Simulation summary

We ran PET-OMat-S+D3(BJ) (machine-learned potential) on C10H24Cu2N4O8 (P-1) (remark: not the ground state) and found that its lowest optical phonon at the zone centre (negative if imaginary) is 34.16 cm⁻¹.
We ran PBEsol on BaLiSbICl<sub>5</sub> (P1) and found that its calculated smallest direct gap is 2.969 eV.
We ran PET-OMAD-S (machine-learned potential) on MgHfCu4 (F-43m) and found that its energy of formation is -0.16 eV/atom.
When Zn<sub>2</sub>CdMgS<sub>4</sub> (R3m) is calculated with r2SCAN, the hole mass (harmonic mean over directions) is 0.585 m_e.